Computed values

crystal  space group  case  theory  remark  transition level above valence band (+1/0) [eV]
2H-molybdenum disulphide  P63/mmc, #194  substitutional bromine impurity at the sulfur site  G0W0@r2SCAN + r2SCAN+rVV10 relaxation energies  not converged with the cell's size; not checked against measurements  0.95